Calculated properties

| compound | symmetry | theory | remark | energy of mixing from ScAsTe and LaAsTe in the Pnma structure [meV/atom] |
|---|---|---|---|---|
| monoclinic LaSc$_3$As$_4$Te$_4$ | Pm, no. 6 | vdW-DF3-opt2 | doubtful: it includes the strain energy of another functional's geometry | 25.82 |